Computed values

According to SCAN, a nanosheet of rhombohedral InGaSeTe in R3m (4 layers) (remark: doubtful) has an electron affinity χ of 5.19 eV.
At the PET-OMAD-S (machine-learned potential) level, orthorhombic SrZrAl$_{2}$Ge$_{2}$ in Imm2 shows an average volume per atom of 20.7 Å3/atom.
At the HSE06 level, iridium-site molybdenum in a sheet of CoIrCl$_{6}$ (1 in 4) shows a valence band maximum below the vacuum level of 7.10 eV.
According to PBEsol, tetragonal indium bismuthide(100) in P4/nmm (7.4 Å film) (remark: doubtful) has a density of states within about 0.2 eV of the Fermi energy of 0.571 states/eV per atom.